DFT results

GaLaSe$_5$Sr$_2$ [Cmc2$_1$, #36] by r²SCAN+rVV10 -> mean electron effective mass 0.27 electron masses
AuPdSn$_4$ [P4/mmm, #123] by r2SCAN -> unscreened plasma energy of free electrons 6.77 eV, least unscreened plasma energy over polarisations 6.71 eV, lowest plasmon 13.04 eV, plasmonic quality −ε1/ε2 at 633 nm 1.1, sunlight absorbed by an opaque piece 27 %, daylight through a 10 nm film 25 %
Ac$_3$CrGa$_2$O$_9$ [P$\bar{3}$m1, #164] by r²SCAN+U -> calculated least direct gap 3.17 eV, calculated band gap with spin-orbit coupling 3.17 eV
Au$_2$IrY$_3$Zn$_3$ [P$\bar{6}$2m, #189] by r2SCAN -> interband ε2 (0.5 eV) 93, interband ε2 (0.75 eV) 54, interband ε2 (1 eV) 37, interband ε2 (1.25 eV) 29, interband ε2 (1.5 eV) 17, interband ε2 (2 eV) 13
Nb$_{12}$P$_7$ [P$\bar{6}$, #174] by r2SCAN -> absorption of a small sphere in water (400 to 700 nm) 11 μm²/μm³, absorption of a small sphere in water (700 to 1350 nm) 3.3 μm²/μm³
Au$_2$CaLa$_2$ [P4/mbm, #127] by r2SCAN -> states at the Fermi level per eV per atom of its element (Ca 3d) 0.82, states at the Fermi level per eV per atom of its element (La 5d) 1.75, states at the Fermi level per eV per atom of its element (La 4f) 0.19, states at the Fermi level per eV per atom of its element (Au 5d) 0.070
KPbPmBr6 [#163] by r²SCAN+rVV10 shifted to the HSE06 gap -> refractive index at 589 nm (across c) 1.95, refractive index at 589 nm (along c) 1.90
Fe$_6$O$_{15}$Sr$_4$Y$_2$ [Fmm2, #42] by r²SCAN+U shifted to the HSE06 gap -> calculated onset above band gap 0.10 eV, onset of direct absorption at 10 per μm 2.45 eV, direct absorption at 589 nm 4.2 per μm, efficiency of an ideal solar cell 0.5 μm thick by direct absorption 27.9 %